According to DD-RSH-CAM, CsKI₂O₆ (Pm) has a computed smallest direct gap of 5.740 eV and a median photon energy hν for optical transitions of 11.34 eV.
According to TPSS, Cs2PdF3Br (Amm2) has a computed smallest direct gap of 1.895 eV.
According to DD-RSH-CAM, CClN (I4mm) (at 4 GPa) has a computed smallest direct gap of 8.257 eV.
According to PBEsol0, Sr₂Ca₂Sb₂Se (I4/mmm) (under 1 GPa) has a computed smallest direct gap of 2.180 eV.
At the HSE06 hybrid DFT level, c-titanium disulfide (-0.8% uniaxial deformation along [001]) shows a computed smallest direct gap of 0.225 eV.
At the HSE12s level, Cu₄Zn₂SiGeS₈ (Amm2) shows a computed smallest direct gap of 2.128 eV.
At the GW (G0W0 from r2SCAN) level, 4H-silicon carbide (P6₃mc) shows a computed smallest direct gap of 4.552 eV. Experimentally, SiC (3C, F-43m) has a smallest direct gap of 6.0 eV (298 K).
At the QSGW level, B₄P₃As (I-42m) (-2% uniaxial deformation along [001]) shows a computed smallest direct gap of 1.857 eV.